Simulation summary

Crystal  Symmetry  Theory  Spectral reflectance R(λ) at 450 nm [%]  Spectral reflectance R(λ) at 550 nm [%]  Spectral reflectance R(λ) at 633 nm [%]  Spectral reflectance R(λ) at 650 nm [%]
Mg2RuIrP2  Ibam  r2SCAN  38  33  36  38
tetragonal LaIrIn2Te  P4/mmm  r2SCAN+rVV10  41  41  39  38
monoclinic Hf2Au6In  C2/m  r2SCAN  50  52  55  56
tetragonal ZrPtH  P4/nmm  r2SCAN  48  45  44  45
tetragonal BaCu6Si2  P4/mmm  r2SCAN  54  59  60  61
monoclinic CaCuAu4  C2/m  r2SCAN  50  58  64  64
tetragonal Sc2Ni2Pd  P4/mbm  r2SCAN  51  59  62  62
tetragonal Ba2Sc2Bi2As  I4/mmm  r2SCAN+rVV10  41  39  40  39
HfN  P63/mmc  r2SCAN  28  32  49  50
orthorhombic BaNi2N4  Cmmm  r2SCAN  31  40  39  38
orthorhombic Cu4In  Imma  r2SCAN  51  61  72  76
NiPt2Cu  P4/mmm  r2SCAN  61  67  68  68
tetragonal CaRuPdSi2  I-4m2  r2SCAN  44  46  55  55
tetragonal Sc2CoNi  P4/mmm  r2SCAN  44  40  40  41
Ti2Nb8Mo  C2/m  r2SCAN  55  54  57  58
orthorhombic H2I3  Fdd2  r2SCAN+rVV10  35  33  34  35
Ta5NbMn4  P4/mmm  r2SCAN  58  57  57  57
orthorhombic La3Tl2Sn5  Cmmm  r2SCAN  57  60  64  65
hexagonal ScNi6Sn6  P6/mmm  r2SCAN  48  51  50  49
KAg2Sb2  C2/m  r2SCAN+rVV10  39  41  40  39
trigonal LaY2Rh3  P-3m1  r2SCAN  42  42  49  51
tetragonal Sr2Ir2GaSi  P4mm  r2SCAN  35  42  51  53
tetragonal Sr2Pd3PtGe4  P-4m2  r2SCAN  47  64  70  70
monoclinic Y6P5  C2/m  r2SCAN  36  36  34  33